Calculated properties

1. α-cristobalite SiO2(101) at 4.9 single silanols nm⁻² after addition of HCl (4.9 nm⁻²), one impact of a neutral 50 eV Ar atom, normal incidence, aimed 0.1 Å from the highest Si atom, on a line passing 1.42 Å from Cl 2.3 Å above the top and 0.07 Å from H 0.8 Å above the top, slab at 0 K: r2SCAN molecular dynamics (remark: one trajectory, not a mean) largest recoil energy imparted to any one oxygen atom of the target 6.08 eV, largest recoil energy imparted to any one hydrogen atom of the target 1.24 eV, largest recoil energy imparted to any one chlorine atom of the target 10.28 eV